Computed values

We ran DFT (r2SCAN) on Fe4Rh5 (P4/mmm) and found that its average volume per atom is 13.5 Å3/atom.